With r2SCAN, we obtain for Au2CuY [P4/mmm] a N(E) within ~0.2 eV of E_F of 0.532 states/eV per atom and an average v_F of 6.478 10⁵ m/s.
Calculations on InZrSc2 [P4/mmm] (under biaxial strain of +2% in the (001) plane) with HSE06 yield a N(E) within ~0.2 eV of E_F of 0.738 states/eV per atom, an average v_F of 3.923 10⁵ m/s, a strain energy of 4.161 meV per atom and a mean in-plane stress σ_∥ (positive = tensile) of 1.473 GPa.
Calculations on CaGe [Cmcm] with PBEsol+D3 yield a N(E) within ~0.2 eV of E_F of 0.461 states/eV per atom.
With HSE06+D3(BJ), we obtain for CdTa2Cl6 [C2/m] (remark: doubtful) a N(E) within ~0.2 eV of E_F of 0.190 states/eV per atom.
Calculations on CaSb2 [P21/m] with AM05 yield a N(E) within ~0.2 eV of E_F of 0.288 states/eV per atom.
Calculations on RuHfK2O6 [Fm-3m] with PBEsol yield a N(E) within ~0.2 eV of E_F of 0.489 states/eV per atom, a DOS spin polarization near E_F of 7.54 % and a largest atomic spin magnetic moment of 0.127 Bohr magnetons.
With PBEsol, we obtain for WC-type zirconium monosulfide (under biaxial strain of -1% in the (10-10) plane) a N(E) within ~0.2 eV of E_F of 0.131 states/eV per atom, a strain energy of 3.085 meV per atom and a mean in-plane stress σ_∥ (positive = tensile) of -2.912 GPa.
With LDA, we obtain for Mo2VRh [P4/mmm] a N(E) within ~0.2 eV of E_F of 1.066 states/eV per atom and an average v_F of 2.991 10⁵ m/s.
With mBEEF, we obtain for In2Ir3CoZr2 [C222] (under biaxial strain of +3% in the (010) plane) a N(E) within ~0.2 eV of E_F of 0.283 states/eV per atom, a DOS spin polarization near E_F of 48.33 % and a largest atomic spin magnetic moment of 1.609 Bohr magnetons.
With PBEsol, we obtain for TiZr2N [Immm] a N(E) within ~0.2 eV of E_F of 0.764 states/eV per atom, an average v_F of 2.934 10⁵ m/s, a Hill-averaged shear modulus G_H of 70.55 GPa, a VRH Young's modulus of 182.8 GPa, a direction-averaged Drude plasma frequency of 3.715 eV and a (ρλ)_avg over directions of 13.31 10⁻¹⁶ Ω m².
Calculations on NiRhIrZr [Pmmm] with HSEsol yield a N(E) within ~0.2 eV of E_F of 0.623 states/eV per atom and an average v_F of 4.581 10⁵ m/s.
With MS-B86bl, we obtain for PdAuSb [F-43m] a N(E) within ~0.2 eV of E_F of 0.463 states/eV per atom and an average v_F of 8.082 10⁵ m/s.